HSE06 run on Y-Ni-Ga compound Y2Ni2Ga (Immm, #71), r2SCAN structure, axes a < b < c finished: ballistic conductance per unit area across the (111) plane = 0.519 ×10¹⁵ S/m²
r2SCAN run on indium gallium zinc oxide InGaZnO4 (P2/m, #10), defect pair of Zn on the Ga site and H in an interstitial position, Ga and Zn ordered in rows, charge 0 finished: Bader atomic charge at a single O site (distance to defect centre: 5.1 Å) = -1.31 e
B3LYP-D4/C-PCM with no outer waters run on aqueous [Bi(NH2OH)(H2O)7]³⁺, dodecahedral, singlet, ligand bound by 1 O on N, protonated at amine N; ligand, in any protonation state: hydroxylamine finished: harmonic wavenumber of the highest-frequency mode = 3829 cm-1
PBEsol on r²SCAN geometries run on Al-Sc compound Al3Sc (Pm-3m, #221), slip by 1/6[11-2] on (111), between atomic planes 2.43 Å apart, under 3% tensile strain along the plane's normal, counting the work against that constant stress (remark: not checked against measurements) finished: unstable stacking energy, atoms relaxed only perpendicular to the fault plane = 451 mJ/m², GSFE at full slip (normal relaxation only) = 400 mJ/m²
scalar-relativistic r²SCAN run on neutral Na atom interacting with a neutral Ge atom in vacuum, lowest electronic state found, the interaction energy over the bare nuclei's repulsion (remark: not checked against measurements) finished: interatomic screening function at 0.15 Å separation = 0.345, interatomic screening function at 0.2 Å separation = 0.266, interatomic screening function at 0.25 Å separation = 0.212, interatomic screening function at 0.3 Å separation = 0.167, interatomic screening function at 0.35 Å separation = 0.132, interatomic screening function at 0.4 Å separation = 0.105
RPBE on r²SCAN geometries run on Ru (P63/mmc, #194), Ga on Ru's site at the coherent twin boundary on (10-12) (remark: not checked against measurements; the reference site may not be converged) finished: segregation energy at the smaller site in the fault plane (negative = bound) = -0.496 eV
r²SCAN on PBEsol geometries run on Ir (Fm-3m, #225), randomly placed interstitial C atoms, 2.9 per 100 lattice sites finished: Fermi-level DOS per atom = 0.86 states/(eV atom)
a collision-limit estimate on ωB97M-V//PBE0-D3(BJ) with Lindemann falloff run on the gas-phase reaction CH3CH(CH3)CHC(CH3)CH3 → CH3CHCHC(CH3)CH3 + CH3 (remark: not checked against measurements) finished: upper bound on the rate constant as log10(k/s⁻¹), 300 °C, 100 Pa N2 = -8.2
r²SCAN+rVV10 run on methylated amorphous SiO2 (a model of SiOCH), with 2.8 Si-CH3 and 1.4 OH per nm², inhibitor layer of phenol (bound by phenol → C6H5O* + H*, opening a bond of the surface), 1.45 nm² cell (remark: this method missed its lab check on layers' densities and losses; one patch of a glass that a learned potential made; the slab may have a lower form; this layer may not form) finished: stepwise reaction energy per added molecule for a coverage increase from 0 to 0.7 molecules/nm² = -0.91 eV, stepwise reaction energy per added molecule for a coverage increase from 0.7 to 1.4 molecules/nm² = -0.72 eV, stepwise reaction energy per added molecule for a coverage increase from 1.4 to 2.1 molecules/nm² = -1.12 eV, stepwise reaction energy per added molecule for a coverage increase from 2.1 to 2.8 molecules/nm² = -0.47 eV, stepwise reaction energy per added molecule for a coverage increase from 2.8 to 3.4 molecules/nm² = -0.77 eV
ωB97M-V//ωB97X-D3(BJ) run on the gas-phase dissociative ionization e⁻ + InMe2F → InMe2⁺ + F + 2 e⁻ (remark: not checked against measurements) finished: 0 K thermochemical threshold energy = 11.04 eV
scalar-relativistic ωB97M-V run on an isolated pair of neutral Sc and Ru atoms, lowest electronic state found, relative to the separate atoms (remark: not checked against measurements) finished: potential energy of interaction with the atoms 0.25 Å apart = 9599.1 eV, potential energy of interaction with the atoms 0.3 Å apart = 6400.4 eV, potential energy of interaction with the atoms 0.35 Å apart = 4310.9 eV, potential energy of interaction with the atoms 0.4 Å apart = 2997.1 eV, potential energy of interaction with the atoms 0.45 Å apart = 2155.9 eV, potential energy of interaction with the atoms 0.5 Å apart = 1587.8 eV
PBEsol run on Si(100)-(2×1), with one NH2 and one H on each dimer, and every NH2 on the same side of the row, band of the symmetric N-H stretch of NH2 bonded to Si (4 modes per cell) at the reacting site before the step N-H* + HfCl4 → N-HfCl3* + HCl, 1.2 nm² cell finished: intensity-weighted band center in the harmonic approximation = 3390 cm-1
LC-ωPBE-D3(BJ)/SMD//B3LYP-D4 run on the aqueous cleavage of the Ga-O bond of Ga(OH)2(H2O)-OGa(OH)2(H2O) (a cluster model of Ga2O3) by HF2⁻ with NH4⁺, 3 further explicit waters, etchant at 1 mol/L, its parts already together, a path on which the metal first binds the new group (remark: this method missed its lab check; the change with temperature is unreliable; the metal has fewer neighbors than in many solids, so may react far more easily than its film; the metal may hold too few waters; ωB97M-V's barriers on metals are below measured ones; forms with a further bridge, which can be much lower, were left out) finished: log10 of the per-bond transition state theory rate in s⁻¹ at 80 °C with 1 M preformed etchant complex = 8.7
DD-r²SCAN run on zinc-blende SiGe (F-43m), interstitial Zn, an ordered alloy, net spin 1 μB at charge +1 and 0 μB at charge 0 finished: total mass-weighted distortion ΔQ (+1/0) = 0.48 amu^½ Å, largest atom displacement on changing charge state, +1/0 = 0.02 Å
r2SCAN run on twin boundary on (31-41) in hcp Zr (remark: not checked against measurements; r2SCAN puts another bulk phase lower; a lower structure may exist; may depend on the cell's size; the boundary is a wide layer) finished: separation energy = 3.10 J/m²
HSE06 run on wurtzite BeO (P63mc, #186), B atom occupying an O lattice site finished: ZPL for capture of a valence-band hole (initial charge state -1) = 5.38 eV, structural relaxation energy after a defect of charge -1 captures a hole = 1.73 eV, ⟨ħω⟩ (h⁺ capture, initial q = -1) = 87 meV, lower bound on the Huang–Rhys factor S for hole capture in charge state -1 = 20.0, classical barrier height Eb for nonradiative h⁺ capture at q = -1 = 1.92 eV, luminescence band maximum for radiative capture of a hole by the defect with charge -1 = 3.65 eV
optB88-vdW//rev-vdW-DF2 run on reaction W((CH3)3CN)2* + O* → W(CH3C(CH2)(CH3)N)((CH3)3CN)* + OH* on W(110) (remark: this method puts whole depositions too far uphill; a ligand is bound by another atom than usual) finished: surface reaction energy ΔE, each adsorbate in its own cell = 0.81 eV
scalar-relativistic MP2 run on neutral Sb atom interacting with a neutral I atom in vacuum, lowest electronic state found, relative to the separate atoms (remark: not checked against measurements) finished: potential energy of interaction with the atoms 2.4 Å apart = -1.648 eV
ωB97X-D3(BJ) run on gaseous YMe2(OH)⁺, doublet, cation of: hydroxodimethylyttrium finished: shortest Y–C bond length (central atom to ligand) = 2.273 Å, max. central atom-ligand distance d(Y-C) = 2.685 Å, d(Y–O) = 1.943 Å, C–Y–C interatomic angle = 99 degrees, minimum C-Y-O angle = 103 degrees, largest carbon–yttrium–oxygen bond angle = 109 degrees
ωB97M-V//ωB97X-D3(BJ) run on ion-pair production in the gas phase (e + POF3 → PF3⁺ + O⁻ + e) (remark: not checked against measurements) finished: 0 K thermochemical threshold energy = 15.37 eV
ωB97M-V without VV10//ωB97X-D3(BJ) run on gaseous Zr(CF3)(OMe)3, name: trimethoxo(trifluoromethyl)zirconium (remark: not checked against measurements) finished: orientationally averaged static electronic polarizability = 16.6 Å3
transition-state theory on r²SCAN+rVV10 run on amorphous HfO2 film surface with an areal OH density of 6.7/nm², reaction HfCl4 → HfCl3* + Cl* at a full inhibitor layer of trimethoxy(propyl)silane (bound by Si(nPr)(OMe)3 + H* → SiC5H13O2* + CH4O; 2.5 per nm²), 1.19 nm² cell, gas at 10 Pa (remark: not checked against measurements; from a constrained structure, not a true saddle; in the adsorbed product the ligand only bridges to the surface; one patch of a glass that a learned potential made; the top may be a constrained point on the way into the layer; with estimated vibrations) finished: log10(k_rev/s⁻¹) at 250 °C = 4.4
rev-vdW-DF2 run on C2H5* → CH3CH* + H* on the Si-terminated tetragonal WSi2(112) surface (remark: not checked against measurements; the surface itself rearranges) finished: surface reaction energy ΔE, each adsorbate in its own cell = 0.38 eV
r²SCAN on PBEsol geometries run on TiN (Fm-3m), randomly placed C atoms on N sites, 2.9 per 100 lattice sites, or 6% of the N sites finished: Fermi-level DOS per atom = 0.37 states/(eV atom)
r²SCAN+rVV10//rev-vdW-DF2 run on reaction SiHI2* → SiI2* + H* on Si-terminated ZrSi2(021) (axes c < a < b) (remark: not checked against measurements) finished: surface reaction energy ΔE, each adsorbate in its own cell = -0.45 eV
r²SCAN with HSE06 band edges run on HfZrO4 (Cmmm), W on Zr's site, in the growth that favours it most, with chemical potentials relative to the elements of 0 eV for W and -4.94 eV for Zr (remark: the host itself is unstable; the chemical potentials are unsure; not checked against measurements) finished: E_f(q = +2, EF = E_VBM) = -5.92 eV, E_f(q = +1, EF = E_VBM) = -2.87 eV, E_f(q = 0, EF = E_VBM) = 0.68 eV, E_f(q = -1, EF = E_VBM) = 4.68 eV, energy of defect formation with the Fermi level at the gap centre = -0.62 eV
PBE0-D3(BJ)/SMD//B3LYP-D4 run on aqueous-phase oxidation, with HO2⁻ as the oxidant, of the germanium–silicon bond in the Ge(OSiH3)2(SiH3)-SiH3 cluster used to model SiGe under its native oxide, 3 further explicit waters, etchant at 1 mol/L, an alternative to the lowest path found, multistep oxidation (remark: this method missed its lab check; rough, as a constrained structure stands in for a saddle; ωB97M-V's barriers for Ge and SiGe are far above those from measured etch rates) finished: effective activation Gibbs energy at 25 °C (maximum rise above the lowest preceding minimum, reactants included) = 27.2 kJ mol⁻¹
transition-state theory on rev-vdW-DF2//r²SCAN+rVV10 run on Mo(110) (clean surface), Mo(CO)6 adsorbed on a full inhibitor layer of CF3COOH (bound by CF3COOH → C2OF3* + O* + ½ H2; 3.9 per nm²), 1.54 nm² cell (remark: not checked against measurements; with estimated vibrations) finished: Arrhenius E_des for intact molecular desorption at 250 °C = 0.36 eV, decadic logarithm of the molecular desorption rate constant in s⁻¹ at 150 °C = 12.1, decadic logarithm of the molecular desorption rate constant in s⁻¹ at 250 °C = 13.0
CCSD(T)//ωB97X-D3(BJ) run on protolytic elimination of HCl from BCl3 + CH3OH to form BCl2OCH3 in the gas phase finished: molar reaction enthalpy ΔrH at T = 298 K = -69.9 kJ mol⁻¹
r²SCAN-D4//ωB97X-D3(BJ) run on gaseous Sn(nBu)Cl3, name: butyltrichlorotin (remark: not checked against measurements) finished: vertical IE = 9.98 eV, ionization energy (adiabatic) = 9.45 eV, electron affinity (vertical) = 0.32 eV, adiabatic electron affinity (AEA) = 1.85 eV, anion vertical electron detachment energy (VEDE) = 3.13 eV
ωB97M-V//ωB97X-D3(BJ) run on cleavage of free SiHF⁺ into SiH and F with the charge retained on the F fragment (remark: not checked against measurements) finished: ΔE_diss(0 K) = 14.20 eV
r²SCAN+rVV10 run on fluorinated wurtzite ZnO(10-10), with 11.9 F per nm², ligand transfer F* + NbCl5 → Cl* + NbFCl4, which hands Cl to a top Zn atom (originally bonded to 4 F and 1 O), 1.34 nm² cell (remark: a ligand has nearly transferred in the adsorbed state; the surface is metastable, as it has a lower form) finished: zero-point energy correction to the activation barrier, relative to the adsorbed state = -0.01 eV, ZPE correction to E_ads before reaction = 0.03 eV